crystal & case & theory & remark & E_seg,min (from a bulk W substitutional site, negative if bound) [eV] \\
\hline
Re segregated at the Σ9 (114)[1-10] symmetric tilt grain boundary in bcc W & solute concentration at the boundary of 1 atom/0.85 nm² & r²SCAN & this method missed its lab check & -0.77 \\